Relaxed structures from a DFT study of CHCHCCHO adsorbed on Ir(100)

They can include metastable forms and reference structures, such as a clean host or a free molecule. Learned potentials proposed many of the starting structures, and made any amorphous part.

A slab (C4H3Ir80O), relaxed in rev-vdW-DF2 with the first 48 atoms held:
88
Lattice="10.9144 0 0 0 10.9144 0 0 0 25" pbc="T T F"
Ir 0 0 6
Ir 2.729 0 6
Ir 5.457 0 6
Ir 8.186 0 6
Ir 0 2.729 6
Ir 2.729 2.729 6
Ir 5.457 2.729 6
Ir 8.186 2.729 6
Ir 0 5.457 6
Ir 2.729 5.457 6
Ir 5.457 5.457 6
Ir 8.186 5.457 6
Ir 0 8.186 6
Ir 2.729 8.186 6
Ir 5.457 8.186 6
Ir 8.186 8.186 6
Ir 1.364 1.364 7.929
Ir 4.093 1.364 7.929
Ir 6.822 1.364 7.929
Ir 9.55 1.364 7.929
Ir 1.364 4.093 7.929
Ir 4.093 4.093 7.929
Ir 6.822 4.093 7.929
Ir 9.55 4.093 7.929
Ir 1.364 6.822 7.929
Ir 4.093 6.822 7.929
Ir 6.822 6.822 7.929
Ir 9.55 6.822 7.929
Ir 1.364 9.55 7.929
Ir 4.093 9.55 7.929
Ir 6.822 9.55 7.929
Ir 9.55 9.55 7.929
Ir 0 0 9.859
Ir 2.729 0 9.859
Ir 5.457 0 9.859
Ir 8.186 0 9.859
Ir 0 2.729 9.859
Ir 2.729 2.729 9.859
Ir 5.457 2.729 9.859
Ir 8.186 2.729 9.859
Ir 0 5.457 9.859
Ir 2.729 5.457 9.859
Ir 5.457 5.457 9.859
Ir 8.186 5.457 9.859
Ir 0 8.186 9.859
Ir 2.729 8.186 9.859
Ir 5.457 8.186 9.859
Ir 8.186 8.186 9.859
Ir 4.079 1.348 11.828
Ir 1.367 1.367 11.824
Ir 6.818 1.371 11.804
Ir 9.556 1.352 11.823
Ir 1.369 4.095 11.819
Ir 4.098 4.087 11.809
Ir 6.822 4.095 11.817
Ir 9.552 4.105 11.821
Ir 1.368 6.826 11.83
Ir 4.091 6.812 11.813
Ir 6.82 6.814 11.811
Ir 9.556 6.836 11.836
Ir 6.82 9.549 11.8
Ir 9.562 9.544 11.832
Ir 1.369 9.557 11.832
Ir 4.089 9.552 11.808
Ir 5.477 0.001 13.633
Ir 8.146 0.004 13.634
Ir 2.738 2.726 13.633
Ir 5.457 2.728 13.635
Ir 8.18 2.731 13.638
Ir 10.912 2.73 13.626
Ir 5.45 5.449 13.637
Ir 8.172 5.454 13.64
Ir 5.466 8.182 13.628
Ir 8.142 8.187 13.64
Ir 2.809 -0.001 13.702
Ir 10.81 0.054 13.7
Ir 10.886 5.429 13.711
Ir 2.74 5.453 13.715
Ir 2.832 8.181 13.684
Ir 10.804 8.206 13.742
C 1.465 8.191 15.179
C 1.41 5.661 15.265
O 1.324 10.636 15.273
C 0.82 9.415 15.57
C 0.889 6.949 15.651
H 1.349 4.864 16.016
H 0.085 9.44 16.385
H 0.182 6.987 16.492

A slab (C4H3Ir80O), relaxed in rev-vdW-DF2 with the first 48 atoms held:
88
Lattice="10.9144 0 0 0 10.9144 0 0 0 25" pbc="T T F"
Ir 0 0 6
Ir 2.729 0 6
Ir 5.457 0 6
Ir 8.186 0 6
Ir 0 2.729 6
Ir 2.729 2.729 6
Ir 5.457 2.729 6
Ir 8.186 2.729 6
Ir 0 5.457 6
Ir 2.729 5.457 6
Ir 5.457 5.457 6
Ir 8.186 5.457 6
Ir 0 8.186 6
Ir 2.729 8.186 6
Ir 5.457 8.186 6
Ir 8.186 8.186 6
Ir 1.364 1.364 7.929
Ir 4.093 1.364 7.929
Ir 6.822 1.364 7.929
Ir 9.55 1.364 7.929
Ir 1.364 4.093 7.929
Ir 4.093 4.093 7.929
Ir 6.822 4.093 7.929
Ir 9.55 4.093 7.929
Ir 1.364 6.822 7.929
Ir 4.093 6.822 7.929
Ir 6.822 6.822 7.929
Ir 9.55 6.822 7.929
Ir 1.364 9.55 7.929
Ir 4.093 9.55 7.929
Ir 6.822 9.55 7.929
Ir 9.55 9.55 7.929
Ir 0 0 9.859
Ir 2.729 0 9.859
Ir 5.457 0 9.859
Ir 8.186 0 9.859
Ir 0 2.729 9.859
Ir 2.729 2.729 9.859
Ir 5.457 2.729 9.859
Ir 8.186 2.729 9.859
Ir 0 5.457 9.859
Ir 2.729 5.457 9.859
Ir 5.457 5.457 9.859
Ir 8.186 5.457 9.859
Ir 0 8.186 9.859
Ir 2.729 8.186 9.859
Ir 5.457 8.186 9.859
Ir 8.186 8.186 9.859
Ir 1.344 1.343 11.84
Ir 4.082 1.369 11.808
Ir 6.813 1.365 11.798
Ir 9.552 1.365 11.821
Ir 1.364 4.084 11.814
Ir 4.089 4.096 11.818
Ir 6.819 4.109 11.82
Ir 9.551 4.095 11.822
Ir 1.365 6.808 11.814
Ir 4.091 6.817 11.815
Ir 6.826 6.827 11.832
Ir 9.55 6.828 11.825
Ir 4.091 9.549 11.807
Ir 6.828 9.533 11.824
Ir 1.359 9.56 11.816
Ir 9.55 9.562 11.834
Ir 2.752 0.001 13.641
Ir 5.438 0.004 13.631
Ir 8.115 0.049 13.627
Ir 0.001 2.731 13.64
Ir 2.727 2.729 13.638
Ir 5.455 2.727 13.636
Ir 8.179 2.719 13.627
Ir 2.719 5.45 13.64
Ir 5.442 5.454 13.64
Ir 2.734 8.184 13.629
Ir 5.431 8.186 13.641
Ir 0.044 0.004 13.725
Ir 8.153 5.438 13.707
Ir 10.913 5.459 13.715
Ir 0.076 8.179 13.656
Ir 8.114 8.229 13.741
C 9.685 8.223 15.213
C 9.566 5.695 15.262
O 10.065 10.558 15.64
C 9.083 6.994 15.67
C 9.507 9.451 15.939
H 9.501 4.899 16.015
H 8.394 7.035 16.526
H 8.896 9.46 16.861

A slab (C4H3Ir80O), relaxed in rev-vdW-DF2 with the first 48 atoms held:
88
Lattice="10.9144 0 0 0 10.9144 0 0 0 25" pbc="T T F"
Ir 0 0 6
Ir 2.729 0 6
Ir 5.457 0 6
Ir 8.186 0 6
Ir 0 2.729 6
Ir 2.729 2.729 6
Ir 5.457 2.729 6
Ir 8.186 2.729 6
Ir 0 5.457 6
Ir 2.729 5.457 6
Ir 5.457 5.457 6
Ir 8.186 5.457 6
Ir 0 8.186 6
Ir 2.729 8.186 6
Ir 5.457 8.186 6
Ir 8.186 8.186 6
Ir 1.364 1.364 7.929
Ir 4.093 1.364 7.929
Ir 6.822 1.364 7.929
Ir 9.55 1.364 7.929
Ir 1.364 4.093 7.929
Ir 4.093 4.093 7.929
Ir 6.822 4.093 7.929
Ir 9.55 4.093 7.929
Ir 1.364 6.822 7.929
Ir 4.093 6.822 7.929
Ir 6.822 6.822 7.929
Ir 9.55 6.822 7.929
Ir 1.364 9.55 7.929
Ir 4.093 9.55 7.929
Ir 6.822 9.55 7.929
Ir 9.55 9.55 7.929
Ir 0 0 9.859
Ir 2.729 0 9.859
Ir 5.457 0 9.859
Ir 8.186 0 9.859
Ir 0 2.729 9.859
Ir 2.729 2.729 9.859
Ir 5.457 2.729 9.859
Ir 8.186 2.729 9.859
Ir 0 5.457 9.859
Ir 2.729 5.457 9.859
Ir 5.457 5.457 9.859
Ir 8.186 5.457 9.859
Ir 0 8.186 9.859
Ir 2.729 8.186 9.859
Ir 5.457 8.186 9.859
Ir 8.186 8.186 9.859
Ir 1.34 1.337 11.846
Ir 4.077 1.368 11.811
Ir 6.809 1.371 11.795
Ir 9.547 1.367 11.819
Ir 1.356 4.092 11.828
Ir 4.093 4.095 11.82
Ir 6.817 4.102 11.814
Ir 9.544 4.095 11.825
Ir 1.378 6.806 11.81
Ir 4.107 6.817 11.816
Ir 6.837 6.826 11.833
Ir 9.552 6.825 11.826
Ir 1.352 9.544 11.83
Ir 4.091 9.549 11.809
Ir 6.819 9.548 11.806
Ir 9.544 9.563 11.827
Ir 5.443 0.005 13.628
Ir 8.117 0.036 13.618
Ir 2.728 2.727 13.641
Ir 5.456 2.727 13.635
Ir 8.172 2.724 13.629
Ir 10.909 2.718 13.64
Ir 2.745 5.453 13.641
Ir 5.467 5.455 13.642
Ir 2.752 8.18 13.632
Ir 5.46 8.192 13.638
Ir 2.748 10.912 13.644
Ir 0.018 0.006 13.728
Ir 0.038 5.433 13.714
Ir 8.177 5.464 13.718
Ir 0.081 8.182 13.663
Ir 8.156 8.229 13.716
C 9.64 8.2 15.227
C 9.502 5.648 15.273
C 10.045 6.899 15.715
O 10.139 10.519 15.686
H 9.568 4.823 15.993
C 9.716 9.384 16.055
H 10.734 6.871 16.571
H 9.359 9.334 17.1
